First-principles data

Q: What does revTPSS give for InZn2Ni (P6_3/mmc) (at the lattice parameters of NiZn2Al)?
A: The density of states within about 0.2 eV of the Fermi level is 0.239 states/eV per atom.

Q: What does PBEsol give for La4CuIn3 (P4/mmm)?
A: The density of states within about 0.2 eV of the Fermi level is 0.938 states/eV per atom.

Q: What does MVS give for Co4Ga3Ge (R-3m)?
A: The density of states within about 0.2 eV of the Fermi level is 0.405 states/eV per atom, the spin polarisation near the Fermi level is 26.05 % and the largest spin moment on one atom is 0.732 μB.

Q: What does r2SCAN-L give for Sn4Ni3Pt2 (P3m1)?
A: The density of states within about 0.2 eV of the Fermi level is 0.470 states/eV per atom.

Task: estimate the GAM result for Sn4C2AsSe (P-6m2).
Answer: density of states within about 0.2 eV of the Fermi level 0.265 states/eV per atom

Task: estimate the SCAN result for ZrGe (Pnma) (4 GPa).
Answer: density of states within about 0.2 eV of the Fermi level 0.212 states/eV per atom

Q: What does LDA give for ZrTiS2Se2 (P-3m1)?
A: The density of states within about 0.2 eV of the Fermi level is 0.248 states/eV per atom.

Q: What does optB88-vdW+SOC give for Ga4Mn3PdY2 (P-4m2)?
A: The density of states within about 0.2 eV of the Fermi level is 0.801 states/eV per atom, the largest spin moment on one atom is 3.291 μB and the largest orbital moment on one atom, in size is 0.018 μB.